Computed values

With r²SCAN, we obtain for the (001) surface of EuAuIn4 [Cmcm] (ending in half a plane of EuAuIn over In) a μ_loc (topmost Eu atoms) of 6.91 Bohr magnetons.
With r²SCAN, we obtain for the (110) face of cubic Mg₂C [No. 225] (outermost layer a half-occupied layer of Mg₂C, subsurface Mg₂C, from the bulk band edges) a VBM depth below vacuum of 3.88 eV.
With r²SCAN, we obtain for the (011) face of orthorhombic Ca₃Zn₉Al₂ [No. 71] (outermost layer Zn, subsurface Zn and CaZnAl and, on the other side, outermost layer Zn, subsurface CaZnAl) an average surface energy of the two slab faces of 0.99 J m⁻² and a mean direction-averaged surface stress (tensile positive) of -0.1 N/m.
Calculations on an Er dopant on a Cd site in cubic Cd₃BeSe₄ [No. 215] with r2SCAN+rVV10 with HSE06 band edges (remark: 4f levels left out) yield a (+/0) level relative to the valence band maximum of 2.10 eV and a (+/0) level's depth below the conduction band minimum of 0.02 eV.
Calculations on tetragonal Zr₂SiAsSe₂ [No. 115] with r2SCAN+rVV10 yield a Si–As nearest-neighbor distance of 2.62 angstrom, a Zr–Si nearest-neighbor distance of 2.80 angstrom and a Zr–Se nearest-neighbor distance of 2.81 angstrom.
With r²SCAN, we obtain for the (101) face of tetragonal MgRh₄ [No. 87] (outermost layer Mg, subsurface Rh and, on the other side, outermost layer Rh, subsurface Rh, Rh and Rh) an average surface energy of the two slab faces of 2.20 J m⁻² and a mean direction-averaged surface stress (tensile positive) of 2.0 N/m.
Calculations on the (010) surface of Cu2CdSiTe2Se2 [Fmm2] (ending in half a plane of Cu over Te, from the bulk band edges) with r2SCAN+rVV10 yield an electron affinity of 4.52 eV.
Calculations on the (101) face of tetragonal Ag₂GaAlSe₄ [No. 82] (outermost layer Ag, subsurface Se, Ag, Se and Al, from the bulk band edges) with HSE yield a VBM depth below vacuum of 6.00 eV.